Calculated properties

1. otherwise adsorbate-free Si(001)-(2×1), reaction Ga(C2H5)2* → GaC2H5* + H* + C2H4(g) (β-hydride elimination; the group's β H atom goes to a surface Si atom that is three or more bonds from its site) at the two atoms of one dimer (Si-Ga(C2H5)2 and Si-H), periodic surface cell, 2.36 nm²: RPBE//r²SCAN+rVV10 (remark: not checked against measurements; the surface rearranged as it relaxed) activation barrier (from the start of the path) 0.40 eV, reverse barrier (from the adsorbed products) 0.74 eV
2. amorphous SiO$_{2}$ with 4.1 × 10¹⁴ OH groups/cm², reaction O-H* + SiH2Me2 → O-SiHMe2* + H2 (first ligand exchange), slab area 1.45 nm² per cell: HSE06-D3(BJ)//r²SCAN+rVV10 with a CCSD(T) cluster correction (remark: r2SCAN+rVV10 missed its lab check on barriers; one patch of a glass that a learned potential made) activation barrier (from the adsorbed state) 1.88 eV, transition-state energy (relative to the separated reactants) 1.19 eV, reverse barrier (from the adsorbed products) 2.57 eV, overall barrier (largest rise from any state to a later one, desorption included) 1.88 eV
3. H/Si(001)-(2×1), reaction Si3H8(g) + H* → Si2H5* + SiH4(g) (exchange with a surface group; the molecule's Si atom gives one of its own H atoms to the leaving group, and takes the surface's) at a surface Ge atom next to Ge, periodic surface cell, 2.36 nm²: RPBE//r²SCAN+rVV10 (remark: not checked against measurements) activation barrier (from the adsorbed state) 1.55 eV, transition-state energy (relative to the separated reactants) 2.01 eV, reverse barrier (from the adsorbed products) 1.87 eV, overall barrier (largest rise from any state to a later one, desorption included) 2.01 eV
4. a-Si$_{3}$N$_{4}$ with 4.3 NH$_{2}$/nm² and 4.3 NH/nm², etch step (*N)3Si(OH) + H2O(g) → (*N)2Si(OH)2 + *NH (H2O breaking the Si-N back bond, with a neighbouring group of the surface as the proton's relay), site: Si, initial bonds: O 1.65 Å, N 1.74 Å, N 1.75 Å, N 1.77 Å, bond broken: 1.75 Å, cell area: 1.16 nm²: rev-vdW-DF2//r²SCAN+rVV10 (remark: r2SCAN+rVV10 missed its lab check on barriers; its edge-sharing tetrahedra may be unusually reactive; one patch of a glass that a learned potential made; one site of one small amorphous model; the surface is metastable, as it has a lower form) activation barrier (from the adsorbed state) 2.17 eV, transition-state energy (relative to the separated reactants) 1.63 eV, reverse barrier 2.18 eV
5. H-covered Si(001)-2×1, reaction H* + H* → H2(g) (recombinative desorption) at the two atoms of one dimer (Si-H and Sn-H), 2.36 nm² cell: HSE06-D3(BJ)//r²SCAN+rVV10 (remark: r2SCAN+rVV10 missed its lab check on barriers; a higher saddle may lie on the way; the surface rearranged as it relaxed) activation barrier 1.88 eV, reverse barrier (from the adsorbed products) 0.49 eV
6. clean amorphous HfO$_{2}$ surface, ligand transfer O* + CCl4 → O-CCl3* + Cl*, which hands Cl to a top Hf atom (originally bonded to 5 O), 1.19 nm^2 surface supercell: RPBE//r²SCAN+rVV10 (remark: not checked against measurements; a lower path may exist; one patch of a glass that a learned potential made) activation barrier (from the adsorbed state) 0.78 eV, transition-state energy (relative to the separated reactants) 1.15 eV, reverse barrier 1.54 eV, overall barrier (largest rise from any state to a later one) 1.15 eV
7. uncovered Ge(100)-p(2×2) with buckled surface dimers, reaction MoO2Cl2 → MoO2Cl* + Cl* (dissociative adsorption), periodic surface cell, 1.28 nm²: r²SCAN+rVV10 (remark: this method missed its lab check on barriers) activation barrier (from the adsorbed state) 0.15 eV, transition-state energy (relative to the separated reactants) -1.38 eV, reverse barrier 0.52 eV
8. hydroxyl-covered α-Al$_{2}$O$_{3}$(0001) surface bearing 15.3 bridging OH groups nm⁻², reaction O-H* + O-AlEt2* → (O)2AlEt* + C2H6 (later ligand exchange; following O-H* + AlEt3 → O-AlEt2* + C2H6; the grafted Al is bonded to one O and one OH of the surface), periodic surface cell, 1.37 nm²: rev-vdW-DF2//r²SCAN+rVV10 (remark: r2SCAN+rVV10 missed its lab check on barriers) activation barrier 0.69 eV, reverse barrier (from the adsorbed products) 2.01 eV